Calculated properties

PET-OMat-S (machine-learned potential) run on monoclinic HfO2, +1% biaxial strain in the (001) plane finished: energy relative to the unstrained cell = 2.878 meV/atom, mean in-plane stress, positive in tension = 3.894 GPa
GGA-PBEsol run on LiNa2CuSe2 (space group P-6m2), -1% biaxial strain in the (0001) plane finished: energy relative to the unstrained cell = 1.625 meV/atom, mean in-plane stress, positive in tension = -1.302 GPa
SevenNet-0 (machine-learned potential) run on Pb2ZrTiO6 (space group Pmm2), +1.5% biaxial strain in the (010) plane finished: energy relative to the unstrained cell = 2.538 meV/atom, mean in-plane stress, positive in tension = 1.801 GPa
PET-OMat-S+D3(BJ) (machine-learned potential) run on Hf2TiSiO8 (space group I-4m2), -1% biaxial strain in the (001) plane finished: energy relative to the unstrained cell = 2.807 meV/atom, mean in-plane stress, positive in tension = -3.974 GPa
PET-OMat-S (machine-learned potential) run on ordered Hf0.5Zr0.5Ni3 (space group P-6m2), -1.5% biaxial strain in the (10-10) plane finished: energy relative to the unstrained cell = 5.650 meV/atom, mean in-plane stress, positive in tension = -4.787 GPa
PET-OMAD-S (machine-learned potential) run on ZrTi2N3 (space group Immm), +1% biaxial strain in the (001) plane finished: energy relative to the unstrained cell = 3.022 meV/atom, mean in-plane stress, positive in tension = 4.643 GPa
MEAM (force field) run on FeCo4 (space group I4/mmm), +1% uniaxial strain along [100] finished: energy relative to the unstrained cell = 0.926 meV/atom, uniaxial stress, positive in tension = 2.510 GPa
GGA-PBEsol run on In4Ga2PAs5 (space group C2), -0.75% biaxial strain in the (001) plane finished: energy relative to the unstrained cell = 0.845 meV/atom, mean in-plane stress, positive in tension = -0.665 GPa
SevenNet-0 (machine-learned potential) run on CrNbS2O10 (space group P4), +2% uniaxial strain along [100] (remark: doubtful: the cells may differ in a second way, such as a distortion that only some of them made, so their differences needn't come from the stated change) finished: energy relative to the unstrained cell = 3.605 meV/atom, uniaxial stress, positive in tension = 2.272 GPa
PET-OMat-S (machine-learned potential) run on InGaNAs (space group R3m), +1% biaxial strain in the (11-20) plane finished: energy relative to the unstrained cell = 0.986 meV/atom, mean in-plane stress, positive in tension = 0.778 GPa
DFT-LDA run on ordered Ge0.5Si0.5O2 (space group Cmmm), -1% uniaxial strain along [100] finished: energy relative to the unstrained cell = 1.533 meV/atom, uniaxial stress, positive in tension = -5.466 GPa
PET-MAD-S 1.6+D3(BJ) (machine-learned potential) run on ordered ZnS0.875Se0.125 (space group Pm), +3% uniaxial strain along [010], other dimensions held finished: energy relative to the unstrained cell = 6.225 meV/atom, uniaxial stress, positive in tension = 3.388 GPa